DFT results

m-zirconium(IV) oxide, complex formed by a Hf atom occupying a Zr lattice site and a C atom occupying an O lattice site, charge +1, spin 1/2, on the O site with 3 Zr at a mean 2.09 Å, about C1 symmetry, nucleus: Zr with 7 O at 2.04 to 2.29 Å, 3.15 Å from the atom with the most spin
functional: DD-PBE0 on HSE06 geometries
remark: the isotropic part is numerically unsure by about 3 MHz; the isotropic part lacks core polarization
⁹¹Zr isotropic hyperfine coupling constant: -16.7 MHz